DFT results

SrTiO₃ perovskite with 1 W on Ti sites and 1 strontium vacancy per 8 f.u., lowest arrangement found, stress-free, space group R3, pseudocubic axes a ≤ b ≤ c; LDA (remark: the same calculation in PBEsol on the r2SCAN+rVV10 structure missed its lab check); high-frequency dielectric constant along a 6.25; high-frequency relative permittivity ε_∞ in the b direction 6.25; electronic (ion-clamped) permittivity along c 6.25
a (001) superlattice of rock-salt SrO and BaO, 2 and 1 cation planes in turn, stress-free, space group I4/mmm, pseudocubic axes a ≤ b; LDA (remark: the same calculation in PBEsol on the r2SCAN+rVV10 structure missed its lab check); high-frequency dielectric constant along a 4.03; high-frequency relative permittivity ε_∞ in the b direction 4.03; electronic (ion-clamped) permittivity along c 4.02
perovskite SrTiO₃ with 2 Sr replaced by Ca in a supercell of 8 formula units, stress-free Pmm2 phase, one quasi-random configuration, a ≤ b ≤ c in the pseudocubic frame; LDA (remark: the same calculation in PBEsol on the r2SCAN+rVV10 structure missed its lab check); high-frequency dielectric constant along a 6.29; high-frequency relative permittivity ε_∞ in the b direction 6.27; electronic (ion-clamped) permittivity along c 6.10
(Al, Nb) co-doped SrTiO₃ perovskite (1 Al and 1 Nb on Ti sites per 4 f.u.), stress-free P4/m structure, most stable ordering found, pseudocubic frame with a ≤ b ≤ c; PBEsol on r2SCAN+rVV10 geometries (remark: this method missed its lab check); high-frequency dielectric constant along a 5.48; high-frequency relative permittivity ε_∞ in the b direction 5.48; electronic (ion-clamped) permittivity along c 5.57
superlattice of alternating (111) layers of rock-salt MgO and BeO, cation planes per layer: 3/1, stress: 0, space group: C2/m, axes: pseudocubic, a ≤ b ≤ c; LDA (remark: the same calculation in PBEsol on the r2SCAN+rVV10 structure missed its lab check; the rock-salt cell is probably only metastable); high-frequency dielectric constant along a 3.10; high-frequency relative permittivity ε_∞ in the b direction 3.13; electronic (ion-clamped) permittivity along c 3.13
perovskite SrTiO₃ with 1 Ti replaced by Hf in a supercell of 4 formula units, biaxially strained (001) film, ε = -1%, space group P1, pseudo-cubic frame with a ≤ b; PBEsol (remark: the same calculation in PBEsol on the r2SCAN+rVV10 structure missed its lab check; functionals give different space groups; for one orientation of the dopants); high-frequency dielectric constant along a 5.66; high-frequency relative permittivity ε_∞ in the b direction 5.66; electronic (ion-clamped) permittivity along c 5.46
rutile-type TiO₂ with 2 substitutional Al on the Ti sublattice and 1 vacancy on the O sublattice per 16-formula-unit cell, lowest-energy configuration found, (001) film under -2% biaxial strain, space group Cm, ideal rutile axes with a ≤ b; PBEsol (remark: the same calculation in PBEsol on the r2SCAN+rVV10 structure missed its lab check; the rutile cell can't hold a distortion that may lower it); high-frequency dielectric constant along a 6.35; high-frequency relative permittivity ε_∞ in the b direction 6.35; electronic (ion-clamped) permittivity along c 7.65
perovskite BaTiO₃ with 1 Ti replaced by Hf in a supercell of 8 formula units, stress-free R3m crystal, a ≤ b ≤ c along the pseudocubic cell edges; LDA (remark: the same calculation in PBEsol on the r2SCAN+rVV10 structure missed its lab check); high-frequency dielectric constant along a 5.92; high-frequency relative permittivity ε_∞ in the b direction 5.92; electronic (ion-clamped) permittivity along c 5.92
perovskite SrHfO3, (111) film at 0% biaxial strain, space group Pnma, pseudocubic axes a ≤ b ≤ c; PBEsol on r2SCAN+rVV10 geometries (remark: this method missed its lab check); high-frequency dielectric constant along a 4.42; high-frequency relative permittivity ε_∞ in the b direction 4.44; electronic (ion-clamped) permittivity along c 4.44
coherent, periodic (111) multilayer of perovskite-phase SrTiO₃ and SrZrO₃, cation planes per layer: 1/1, stress: 0, space group: P21/c, axes: pseudocubic, a ≤ b ≤ c; PBEsol on r2SCAN+rVV10 geometries (remark: this method missed its lab check); high-frequency dielectric constant along a 5.36; high-frequency relative permittivity ε_∞ in the b direction 5.38; electronic (ion-clamped) permittivity along c 5.38
rutile TiO₂ with 1 Ti replaced by Hf in a supercell of 8 formula units, C2/m film in (001) orientation, epitaxial strain η = -2%, ideal rutile axes labeled so that a ≤ b; PBEsol (remark: the same calculation in PBEsol on the r2SCAN+rVV10 structure missed its lab check); high-frequency dielectric constant along a 6.94; high-frequency relative permittivity ε_∞ in the b direction 6.94; electronic (ion-clamped) permittivity along c 8.05
(001)-oriented anatase TiO₂/SnO₂ superlattice, 2 and 2 cation planes in turn, stress-free, space group Pmma, the ideal anatase cell's axes a ≤ b; PBEsol on r2SCAN+rVV10 geometries (remark: this method missed its lab check); high-frequency dielectric constant along a 5.59; high-frequency relative permittivity ε_∞ in the b direction 5.14; electronic (ion-clamped) permittivity along c 5.07
SrTiO₃ perovskite, (110) film clamped to the lattice of BaSnO3, space group Cc, pseudocubic axes a ≤ b; PBEsol (remark: the same calculation in PBEsol on the r2SCAN+rVV10 structure missed its lab check); high-frequency dielectric constant along a 5.39; high-frequency relative permittivity ε_∞ in the b direction 5.39; electronic (ion-clamped) permittivity along c 5.06
(Bi, Na) co-doped SrTiO₃ perovskite (1 Bi and 1 Na on Sr sites per 4 f.u.), lowest in energy of the configurations tested, no applied stress, space group Pm, referred to pseudocubic axes a ≤ b ≤ c; LDA (remark: the same calculation in PBEsol on the r2SCAN+rVV10 structure missed its lab check); high-frequency dielectric constant along a 6.36; high-frequency relative permittivity ε_∞ in the b direction 6.44; electronic (ion-clamped) permittivity along c 6.20
rutile modification of TiO₂, (001) film, in-plane lattice parameters shifted 25% of the way to those of RhO₂, space group P42/mnm, axes a ≤ b as in the ideal rutile cell; PBEsol on r2SCAN+rVV10 geometries (remark: this method missed its lab check); high-frequency dielectric constant along a 7.47; high-frequency relative permittivity ε_∞ in the b direction 7.47; electronic (ion-clamped) permittivity along c 8.81
rutile-type TiO₂ with 1 substitutional Mg on the Ti sublattice and 1 vacancy on the O sublattice per 8-formula-unit cell, (101) film strained to lattice-match RuO₂, minimum-energy configuration among those sampled, P1 space group, ideal rutile coordinate system; LDA (remark: the same calculation in PBEsol on the r2SCAN+rVV10 structure missed its lab check; for one orientation of the dopants); high-frequency dielectric constant along a 6.29; high-frequency relative permittivity ε_∞ in the b direction 6.11; electronic (ion-clamped) permittivity along c 6.92